Task: estimate the r²SCAN result for Cd on the Pt site in L11 CuPt (doped with 25% cadmium).
Answer: density of states within about 0.4 eV of the Fermi level 0.443 states/eV per atom

Task: estimate the HSE12 result for Pb on the Ti site (site 2 of 2) in Ti2ZrHfN4 in P4mm, #99 (site fraction 1/8).
Answer: density of states within about 0.4 eV of the Fermi level 0.228 states/eV per atom

Q: What does WC give for InZr3N in Cmcm, #63?
A: The density of states within about 0.4 eV of the Fermi level is 0.607 states/eV per atom.

Q: What does r²SCAN give for a neutral Pt vacancy in PtAu7 in Fm-3m (32-atom cell)?
A: The density of states within about 0.4 eV of the Fermi level is 0.289 states/eV per atom.

Task: estimate the GGA-PBEsol result for Zn on the Ga site in GaCoFeHf in F-43m, #216 (site fraction 1/8).
Answer: density of states within about 0.4 eV of the Fermi level 0.782 states/eV per atom

Q: What does HSE give for Ag on the Ni site in Al2NiSr in R3m, #160 (doped with 12.5% silver)?
A: The density of states within about 0.4 eV of the Fermi level is 0.455 states/eV per atom.

Q: What does r²SCAN+rVV10 give for Fe on the Ta site (site 2 of 2) in 4H(b)-TaSe2 (site fraction 1/12)?
A: The density of states within about 0.4 eV of the Fermi level is 0.414 states/eV per atom.

Q: What does vdW-DF3-opt1 give for Se on the N site in δ′-NbN in P63/mmc, #194 (site fraction 1/18)?
A: The density of states within about 0.4 eV of the Fermi level is 0.239 states/eV per atom.

Q: What does r²SCAN+SOC give for LaAgCuGe2 in I-4m2?
A: The density of states within about 0.4 eV of the Fermi level is 0.262 states/eV per atom.

Q: What does MVS give for Nb substituting for Ti (15-fold site) in Ti5Si3 in P63/mcm (5% Nb)?
A: The density of states within about 0.4 eV of the Fermi level is 0.668 states/eV per atom.

Q: What does r²SCAN give for Ti on the Hf site in AlPd5Hf in P4/mmm, #123 (doped with 12.5% titanium)?
A: The density of states within about 0.4 eV of the Fermi level is 0.189 states/eV per atom.

Q: What does r²SCAN give for Ru2Ta2C3 in P-1?
A: The density of states within about 0.4 eV of the Fermi level is 0.367 states/eV per atom.

Q: What does HSE give for neutral interstitial F in OsRb2F6 in Fm-3m, #225 (periodic cell with 36 atoms)?
A: The density of states within about 0.4 eV of the Fermi level is 0.029 states/eV per atom, the spin polarisation near the Fermi level is -99.85 %, the net spin moment of the cell is 7 μB and the largest spin moment on one atom is 1.226 μB.

Task: estimate the GAM result for La on the Ca site (next to 8 Ag) in GaAg2Ca3 in P4/mmm, #123 (doped with 8.33% lanthanum) (remark: doubtful).
Answer: density of states within about 0.4 eV of the Fermi level 0.894 states/eV per atom

Q: What does HSE give for N on the S site in Ni3MnS4 in P-43m, #215 (site fraction 1/16)?
A: The density of states within about 0.4 eV of the Fermi level is 0.320 states/eV per atom.

Q: What does BEEF-vdW give for Si substituting for As (site 1 of 3) in Mo4As3P in Pm (1 in 12)?
A: The density of states within about 0.4 eV of the Fermi level is 0.621 states/eV per atom.

Task: estimate the AM05 result for neutral interstitial C in Pd9Cr2Sb in P4/mmm, #123 (periodic cell with 24 atoms).
Answer: density of states within about 0.4 eV of the Fermi level 0.828 states/eV per atom, spin polarisation near the Fermi level 54.53 %, net spin moment of the cell 13.6 μB and largest spin moment on one atom 3.185 μB

Q: What does HSE12s give for Pd substituting for Pt (next to 6 Ag and 6 Pt) in Pt7Ag2 in P-31m (1 in 21)?
A: The density of states within about 0.4 eV of the Fermi level is 0.713 states/eV per atom.

Task: estimate the rVV10 result for S on the Se site (3-fold site) in In3Se4 in R-3m, #166 (site fraction 1/16).
Answer: density of states within about 0.4 eV of the Fermi level 0.208 states/eV per atom

Task: estimate the rev-vdW-DF2 result for Ta substituting for Hf (13-fold site) in Hf3Te2 in I4/mmm (1 in 15).
Answer: density of states within about 0.4 eV of the Fermi level 0.567 states/eV per atom

Q: What does GGA-PBEsol give for GaMnMoC in P63mc, #186?
A: The density of states within about 0.4 eV of the Fermi level is 0.527 states/eV per atom, the spin polarisation near the Fermi level is -27.25 % and the largest spin moment on one atom is 1.723 μB.

Task: estimate the MS1 result for AgPdPtMg in Pmmm, #47.
Answer: density of states within about 0.4 eV of the Fermi level 0.452 states/eV per atom

Task: estimate the r²SCAN result for Zn3NiLa2 in Pmm2, #25.
Answer: density of states within about 0.4 eV of the Fermi level 0.807 states/eV per atom

Task: estimate the WC result for Rh5Mo4W in P4/mmm, #123.
Answer: density of states within about 0.4 eV of the Fermi level 0.648 states/eV per atom